Calculations on Mg in place of Al at the 180° domain wall on (10-10) in wurtzite AlN (the zigzag inversion boundary IDB*, at +4% biaxial strain across the polar axis, charge -1, one defect per 94 Å² of wall) with PBEsol on r2SCAN+rVV10 geometries (remark: not checked against measurements; uncorrected for its images' field, which can attract the wall) yield a defect–wall interaction energy, with attraction counted as positive of 0.136 eV and an absolute value of the defect energy difference between the two domains of 0.000 eV.
Calculations on Al_Zr–V_O complex at the 180° (010) domain wall in orthorhombic Pca2_1 ZrO2 (Pbca-like wall with tetragonal mode reversed and polar layers in registry, q = +1, defect pair at (0, 0, 0) and (0.25, -0.25, -0.25) in the nonpolar parent cell, 3-fold coordinated O site, one pair per 54 Å² of wall) with r2SCAN+rVV10 (remark: not checked against measurements; the defect partly reverses its neighbours; uncorrected for its images' field, which can attract the wall) yield a defect–wall interaction energy, with attraction counted as positive of -0.006 eV and an absolute value of the defect energy difference between the two domains of 0.446 eV.